HSE06 predicts that P substituting for C (site 4 of 4) in Ta5V2C7 [R-3m] (4.76% P) has an average DOS within approximately ±0.4 eV of the Fermi level of 0.284 states/eV per atom.